Calculated properties

formula	symmetry	theory	remark	result
Ca5LaTe6	C2/m	r2SCAN+rVV10	-	elastic constant (C44) 37.3 GPa; elastic constant (C55) 37.2 GPa; elastic constant (C66) 28.0 GPa; elastic constant (C15) -13.1 GPa; elastic constant (C25) 13.0 GPa; elastic constant (C35) -0.1 GPa
monoclinic C10H28ClN5O11S	C2, no. 5	r2SCAN+rVV10	-	elastic constant (C44) 9.7 GPa; elastic constant (C55) 9.5 GPa; elastic constant (C66) 5.0 GPa; elastic constant (C15) 0.8 GPa; elastic constant (C25) -0.5 GPa; elastic constant (C35) -1.6 GPa
monoclinic Sr5Ni2	C2/c, no. 15	r²SCAN	-	field gradient Vzz (Ni) -2.42 ×10²¹ V/m²; field gradient's asymmetry (Ni) 0.44; quadrupole coupling size (Ni) 9.49 MHz; highest NQR line (Ni) 4.89 MHz
tetragonal Ti3Pd12Al	P4/mmm, no. 123	r²SCAN	-	field gradient Vzz (Al) 0.07 ×10²¹ V/m²; field gradient's asymmetry (Al) 0.00; quadrupole coupling size (Al) 0.258 MHz; highest NQR line (Al) 0.077 MHz
hexagonal Sc3Ru3SiAs2	P-62m, no. 189	r²SCAN	metallic, and in good metals electrons carry most of the heat	bulk over shear modulus 1.75; longitudinal sound speed 6.42 km/s; transverse sound speed 3.66 km/s; mean sound speed 4.07 km/s; Debye temperature 482 K; minimum lattice thermal conductivity 1.2 W/(m K)
orthorhombic SrTbCuSe3	Cmcm, no. 63	r2SCAN shifted to the HSE06 gap	4f levels left out	computed onset above band gap 0.69 eV; onset of direct absorption at 10 per μm 3.52 eV; direct absorption at 589 nm 0.028 per μm; efficiency of an ideal solar cell 0.5 μm thick by direct absorption 10.2 %
monoclinic C4H6N4	C2/c, no. 15	r2SCAN+rVV10	-	electron density of states mass 5.8 m_e; effective density of conduction states at 300 K 3.5e+20 per cm³; distance to the next conduction band 0.00 eV; hole mass 4.2 m_e; hole density of states mass 5.1 m_e; effective density of valence states at 300 K 2.9e+20 per cm³
hexagonal La10Ga3Ge3	P-62m, no. 189	r²SCAN	-	mean Bader charge (La) 1.12 e; mean Bader charge (Ga) -1.80 e; mean Bader charge (Ge) -1.92 e